{"compound": "monoclinic Cu2(SO4)3", "space_group": "C2/c", "method": "r²SCAN", "m_e* [m_e]": 3.00}
{"compound": "KCoBr4", "space_group": "Fddd", "method": "r2SCAN+U+rVV10", "average volume per atom [Å^3/atom]": 35.0}
{"compound": "tetragonal Mg3Pd2Sn", "space_group": "P4/mmm", "method": "r²SCAN", "incompressibility [GPa]": 72}
{"compound": "Ti3As", "space_group": "I-4", "method": "r²SCAN", "formation energy per atom [eV atom⁻¹]": -0.74}
{"compound": "monoclinic Pt8Zn2Sb", "space_group": "C2/m", "method": "r²SCAN", "plasma frequency [eV]": 3.54, "root-mean-square Fermi velocity [×10⁵ m/s]": 3.37, "product of electrical resistivity ρ and carrier mean free path λ [×10⁻¹⁶ Ω m²]": 15.1, "minimum plasma frequency [eV]": 3.27, "maximum plasma energy ħω_p [eV]": 3.99, "product of bulk resistivity and mean free path (ρ_0λ) along the optimal axis [×10⁻¹⁶ Ω m²]": 12.7}
{"compound": "cubic Sc5Zn24", "space_group": "I-43m", "method": "r²SCAN", "reflectance at a wavelength of 450 nm [%]": 62, "reflectance at a wavelength of 550 nm [%]": 58, "reflectance at a wavelength of 633 nm [%]": 60, "reflectance at a wavelength of 650 nm [%]": 60}
{"compound": "orthorhombic manganese gallium oxide (MnGa2O4)", "space_group": "Imma", "method": "r2SCAN+U", "splitting between the top valence band and the next same-spin band [eV]": 0.00}
{"compound": "trigonal Cs4Au6S5", "space_group": "P31m", "method": "r2SCAN+rVV10", "electron effective mass for density of states calculations [m_e]": 1.1, "CB effective density of states at 300 K [per cm³]": 2.9e+19, "splitting between the lowest and second-lowest conduction bands [eV]": 0.39, "hole effective mass m_h* [m_e]": 5.8, "effective hole mass for density of states calculations [m_e]": 7.6, "valence band effective density of states N_v at 300 K [per cm³]": 5.3e+20}